DFT results

Formula  System  Method  Average Ni–Ow bond distance [Å]  Mean number of H-bonds donated by the solute to the outer waters  Average hydrogen-bond number ⟨NHB⟩ (donor: outer waters, acceptor: solute)
aqueous [Ni(H2O)6]²⁺ ion  octahedral, triplet  B3LYP-D4/C-PCM with 12 explicit outer waters  2.108  12  5.3